First-principles data

Q: What does DFT (PBE) give for tetragonal Fe2Co3Al [P4/mmm]?
A: The V/N is 11.6 Å³/atom.

Q: What does optB86b-vdW give for Br substituting for Se (next to 3 Ta) in TaMoSe4 [P-6m2] (1 in 16)?
A: The density of states N(E) averaged over approximately E_F ± 0.4 eV is 0.254 states/eV per atom.